the gas-phase ion-pair formation e⁻ + CClI → CCl⁺ + I⁻ + e⁻ by CCSD(T)//ωB97X-D3(BJ) (remark: not checked against measurements) => thermodynamic threshold (T = 0 K) 7.75 eV
gas-phase EI fragmentation pathway CH2CHO + e⁻ → [HCO]⁺ + CH2 + 2e⁻, parent molecule: vinoxy radical by r²SCAN-D4//ωB97X-D3(BJ) (remark: not checked against measurements) => thermodynamic threshold (T = 0 K) 12.58 eV
Cl⁻ formation from gaseous CuCl(OH2) by electron-induced ion-pair dissociation, leaving Cu(OH2)⁺ by CCSD(T)//ωB97X-D3(BJ) (remark: not checked against measurements) => thermodynamic threshold (T = 0 K) 7.44 eV
gas-phase dissociative ionization e⁻ + SiH2(NMe3) → SiH2 + NMe3⁺ + 2 e⁻ by ωB97M-V//ωB97X-D3(BJ) (remark: not checked against measurements) => thermodynamic threshold (T = 0 K) 9.09 eV
the gas-phase dissociative electron attachment e⁻ + InH(NH2)2 → In(NH2)2⁻ + H by r²SCAN-D4//ωB97X-D3(BJ) (remark: not checked against measurements) => thermodynamic threshold (T = 0 K) 1.16 eV
gas-phase DEA reaction GaH2(NiPr2) + e⁻ → GaH(NiPr2)⁻ + H by B2GP-PLYP-D3(BJ)//ωB97X-D3(BJ) (remark: not checked against measurements) => thermodynamic threshold (T = 0 K) 2.10 eV
the gas-phase dissociative electron attachment e⁻ + MnO2F → MnO2 + F⁻ by PBE0-D3(BJ)//ωB97X-D3(BJ) (remark: not checked against measurements; a ground state's spin is unsure) => thermodynamic threshold (T = 0 K) 0.98 eV
gas-phase dissociative ionization e⁻ + AlH3(NEtMe2) → AlH2(NEtMe2)⁺ + H + 2 e⁻ by PBE0-D3(BJ)//ωB97X-D3(BJ) (remark: not checked against measurements) => thermodynamic threshold (T = 0 K) 8.66 eV